First-principles data

| Compound | Space group | System | Functional | Result |
|---|---|---|---|---|
| Sr<sub>2</sub>La<sub>6</sub>Cu<sub>7</sub>FeO<sub>20</sub> | Pm | - | r2SCAN | mean spins with what they induce (Fe) 4.59 μB |
| Zr<sub>2</sub>Ti<sub>3</sub>Ir | R-3m | iridium-193 Mössbauer spectra | r2SCAN | quadrupole splitting (Ir) 3.86 mm/s; field gradient Vzz (Ir) 25.1 ×10²¹ V/m²; field gradient's asymmetry (Ir) 0.00 |